DFT results

Calculations on an unsupported 8-cation-layer (011) slab cleaved from ferroelectric o-ZrO2 (Pca21) (polar c axis, coverage of 4 H2O per 38 Å² on each face) with r2SCAN+rVV10 (remark: not checked against measurements; includes the effect of the field from its faces' net charge) yield an excess stress per face along the cell's 5.27 Å edge (positive if tensile) of -1.16 N/m, an excess stress per face perpendicular to the cell's 5.27 Å edge (positive if tensile) of -1.92 N/m and a magnitude of the shear excess stress per face along the cell's 5.27 Å edge of 0.11 N/m.